First-principles data

1. RhAu3Sn6 (space group P21/c): r2SCAN electronic density of states N(E_F) with SO coupling 0.39 per eV per atom
2. Ba2Zn4InSn3 (space group P-4m2): r2SCAN In quadrupolar coupling constant C_Q (absolute value) 279 MHz, highest pure quadrupole resonance frequency of indium 46.6 MHz
3. K2PuSe3 (space group C2/m): r²SCAN+rVV10 shifted to the HSE06 gap theoretical E_onset − E_g 0.16 eV, direct absorption onset at α = 10 μm⁻¹ 1.69 eV, absorption coefficient at 589 nm from direct transitions 20 per μm, maximum theoretical PV efficiency for a 0.5-micrometer-thick absorber (direct absorption only) 28.0 %
4. Sb3Se4 (space group C2/m): r²SCAN+rVV10 ρλ along the worst axis 119 ×10⁻¹⁶ Ω m²